DFT results

compound  space group  observed  theory  remark  formation energy per atom [eV atom⁻¹]
BaAgO2  P4/mmm  -  RPA@r2SCAN  doubtful: it includes the strain energy of another functional's geometry  -1.57
CuGa3As2Se2  P-4m2  -  vdW-DF3-opt1  -  -0.37
NbHfZrN₃  P3m1, No. 156  -  HSE06  -  -1.56
Al₂Te₂BrI  Cm, No. 8  -  r2SCAN  doubtful: it includes the strain energy of another functional's geometry  -0.85
Li2H6PtO6  P-3  -  r2SCAN  doubtful: it includes the strain energy of another functional's geometry  -1.25
Ni₂ZrP₂  I4/mmm, No. 139  -  SCAN  doubtful: it includes the strain energy of another functional's geometry  -0.91
Ba3CaRu2O9  P-3m1  -  r2SCAN  -  -2.29
AgGaTe₂ (silver gallium telluride)  I-42d, No. 122  formation enthalpy = -140.2 kJ/mol  AM05  -  -0.21
BaSrPdSi  R3m  -  optB86b-vdW  -  -0.56
Sn2Ge2S2TeSe  Pm  -  LDA  -  -0.30
LuAgO2  P63/mmc  -  SevenNet-l3i5 (machine-learned potential)  -  -2.36
Sr4ZnIn  P4/mmm  -  r2SCAN+SOC  -  -0.26